| compound | symmetry | case | functional | ΔH$_f$ [eV per atom] | lab value |
|---|---|---|---|---|---|
| Sb$_2$S | P$\bar{3}$m1, #164 | - | vdW-DF-cx | -0.1 | - |
| niobium iron silicide (NbFeSi) | Pnma, #62 | - | r2SCAN | -0.6 | - |
| cubic scandia | - | spin-unpolarized | r2SCAN | -3.9 | Sc2O3 (Ia-3): formation enthalpy -1910.6 kJ/mol |
| ZnPdTeO$_6$ | P4$_2$nm, #102 | - | r2SCAN+rVV10 | -1.1 | - |
| Ti$_3$Ir$_3$Al$_2$ intermetallic | P4/mmm, #123 | - | r2SCAN | -0.9 | - |
| FeCoGe2 | P21 | - | r2SCAN | 0.0 | - |
| chromium titanium bromide (CrTiBr$_6$) | P$\bar{3}$1c, #163 | - | r2SCAN+U+rVV10 | -1.2 | - |
| indium niobium oxide (InNb$_3$O$_9$) | P2$_1$, #4 | - | r2SCAN | -2.7 | - |